Simulation summary

Zr substituting for Nb in NbCoGe (space group F-43m) (1 in 8) was studied in r²SCAN+rVV10, where its substitution energy equals 0.13 eV.
Pb2SnS3 (space group Pmmn) was studied in hybrid DFT (HSE06), where its computed band gap equals 1.25 eV.
Within optB86b-vdW, neutral antisite Ir on the Ga sublattice (IrGa) in Zr4IrGa (space group P4/mcc) (24-site supercell) is found to have a density of states within about 0.4 eV of the Fermi level of 1.232 states/eV per atom.
Within revTPSS, Cr12Pd3Rh (space group Fm-3) (remark: doubtful: it includes the strain energy of another functional's geometry) is found to have an energy of mixing from Cr3Rh and Cr3Pd in the Pm-3n structure of 3.796 meV/atom.
Ag on the Pd site (AgPd) in Hf4PdGa (space group P4/mcc) (1/4 substitution) was studied in DFT (r2SCAN), where its lattice constant a equals 6.672 Å, its lattice constant c equals 5.309 Å, its mean distance from the doped site to its 10 nearest neighbours equals 2.833 Å and its change in volume per atom equals 0.607 %.
Within BEEF-vdW, Hg substituting for Al in double perovskite Sr2AlTaO6 (space group Fm-3m) (1 in 4) (remark: doubtful: it includes the strain energy of another functional's geometry) is found to have a substitution energy of 10.49 eV.
Within hybrid DFT (HSE06), Cd2Zn3S4Se (space group Imm2) is found to have a computed band gap of 2.29 eV.
Te on the Cu site (TeCu) in T′-phase La2CuO4 (1/5 substitution) was studied in DFT (r2SCAN) (remark: doubtful: the average over energy may be far from the value at the Fermi level itself, and can even change the other way), where its density of states within about 0.4 eV of the Fermi level equals 0.150 states/eV per atom.
Within DFT (LDA), Sb substituting for Hg in HgCN2 (space group P21/c) (1 in 8) (remark: doubtful: it includes the strain energy of another functional's geometry) is found to have a substitution energy of 0.49 eV.
Within DFT-PBEsol, neutral antisite Al on the Mg sublattice (AlMg) (site 3 of 3) in Mg5In6Al (space group Immm) (36-atom supercell, elemental reference states) is found to have a formation energy of 0.54 eV.
Within r²SCAN+SOC, a (100)-oriented surface of ThAsS (space group P4/nmm) (thickness t = 4.0 Å) (remark: doubtful: it includes the strain energy of another functional's geometry) is found to have a surface energy of 0.85 J/m2.
Cu on the Ni site (CuNi) in HfNi2As2 (space group P-3m1) (1/12 substitution) was studied in hybrid DFT (HSE06), where its density of states within about 0.4 eV of the Fermi level equals 0.348 states/eV per atom.